Calculations on Ba6GaSb2 [No. 157] with HSE03 yield a mean density of states in a window of roughly ±0.4 eV centred on E_F of 0.900 states/eV per atom.
Calculations on a neutral Ta vacancy (next to 12 Fe, 3 Mg and 1 Ta) in MgTa3Fe8 [No. 156] (periodic cell with 36 atoms) with r2SCAN yield a mean density of states in a window of roughly ±0.4 eV centred on E_F of 0.776 states/eV per atom, a spin polarization near the Fermi level of -6.09 %, a net spin magnetization integrated over the cell of 47.57 μ_B and a highest spin magnetic moment among all atomic sites of 2.577 μ_B.
With r2SCAN+SOC, we obtain for a neutral Se-on-Pt antisite defect (site 2 of 2) in TiPt3Se8 [No. 164] (periodic cell with 36 atoms) a mean density of states in a window of roughly ±0.4 eV centred on E_F of 0.239 states/eV per atom.
Calculations on CaMnFeSi2 [No. 119] with HSEsol yield a mean density of states in a window of roughly ±0.4 eV centred on E_F of 0.362 states/eV per atom, a spin polarization near the Fermi level of -11.41 % and a highest spin magnetic moment among all atomic sites of 3.887 μ_B.
With r2SCAN-L, we obtain for V5Ni [Cmmm] a mean density of states in a window of roughly ±0.4 eV centred on E_F of 1.228 states/eV per atom.
Calculations on a neutral Ga vacancy in Zr3GaO [No. 63] (periodic cell with 30 atoms) with MS-PBEl yield a mean density of states in a window of roughly ±0.4 eV centred on E_F of 0.620 states/eV per atom.
Calculations on a neutral Mo vacancy (next to 2 Mo and 6 Nb) in Nb3Mo5 [No. 229] (periodic cell with 32 atoms) with HSE06 yield a mean density of states in a window of roughly ±0.4 eV centred on E_F of 0.561 states/eV per atom.
With LDA, we obtain for Si substituting for Ga in Y2Cu4GaAl3 [P-4m2] (1 in 4) a mean density of states in a window of roughly ±0.4 eV centred on E_F of 0.476 states/eV per atom.
Calculations on a neutral Hf vacancy in HfTa3C2 [P63/mmc] (48-atom cell) with PBEsol yield a mean density of states in a window of roughly ±0.4 eV centred on E_F of 0.553 states/eV per atom.
Calculations on Hf10PtSb5 [No. 5] with r2SCAN+SOC yield a mean density of states in a window of roughly ±0.4 eV centred on E_F of 0.591 states/eV per atom.
With SOGGA, we obtain for Ta at the Nb position in HfNbCuSi2 [No. 12] (1-in-6 replacement) a mean density of states in a window of roughly ±0.4 eV centred on E_F of 0.288 states/eV per atom.
With r2SCAN, we obtain for Br at the Te position in Ba2AuTe2F2 [No. 115] (1-in-8 replacement) a mean density of states in a window of roughly ±0.4 eV centred on E_F of 0.360 states/eV per atom.
With r2SCAN, we obtain for Ga at the Al position (next to 3 Al, 3 Co, 3 Cu and 2 Ir) in IrCo2Cu2Al5 [No. 12] (1-in-15 replacement) a mean density of states in a window of roughly ±0.4 eV centred on E_F of 0.451 states/eV per atom.
Calculations on Zr6FeBi2 [No. 157] with r2SCAN+SOC yield a mean density of states in a window of roughly ±0.4 eV centred on E_F of 0.917 states/eV per atom.
Calculations on Ag substituting for Cu in CuAl7 [P4/mmm] (1 in 8) with HSE06 yield a mean density of states in a window of roughly ±0.4 eV centred on E_F of 0.311 states/eV per atom.
Calculations on Si substituting for Bi in InBi [P4/nmm] (6.25% Si) with LDA yield a mean density of states in a window of roughly ±0.4 eV centred on E_F of 0.340 states/eV per atom.
With optB88-vdW, we obtain for Sr2MgAg4Ga3 [No. 115] a mean density of states in a window of roughly ±0.4 eV centred on E_F of 0.512 states/eV per atom.
With LDA, we obtain for a neutral Ga-on-Te antisite defect (next to 6 Ga) in In2Ga2STe3 [No. 160] (periodic cell with 32 atoms) a mean density of states in a window of roughly ±0.4 eV centred on E_F of 0.368 states/eV per atom.
Calculations on ZrOsAs [No. 157] with rSCAN (remark: doubtful: the cell's symmetry or starting geometry may have kept it from a lower structure) yield a mean density of states in a window of roughly ±0.4 eV centred on E_F of 0.461 states/eV per atom.
With PBEsol, we obtain for Fe at the Pt position (14-fold site) in Pt3Ni4Ge4 [No. 156] (1-in-9 replacement) a mean density of states in a window of roughly ±0.4 eV centred on E_F of 0.504 states/eV per atom, a spin polarization near the Fermi level of -2.32 % and a highest spin magnetic moment among all atomic sites of 1.614 μ_B.
With PBEsol, we obtain for a neutral Ag vacancy (site 4 of 7) in PtPdAg14 [No. 38] (periodic cell with 32 atoms) a mean density of states in a window of roughly ±0.4 eV centred on E_F of 0.319 states/eV per atom.
Calculations on a neutral Pd vacancy (next to 3 Ca, 5 Pd and 3 Sb) in Ca2Pd9Sb4 [No. 164] (periodic cell with 45 atoms) with r2SCAN+SOC yield a mean density of states in a window of roughly ±0.4 eV centred on E_F of 0.467 states/eV per atom.
With HSE06, we obtain for Sn3Ge4Si5 [No. 6] a mean density of states in a window of roughly ±0.4 eV centred on E_F of 0.018 states/eV per atom.
Calculations on LaPdAuSn2 [No. 129] with HSE06 yield a mean density of states in a window of roughly ±0.4 eV centred on E_F of 0.343 states/eV per atom.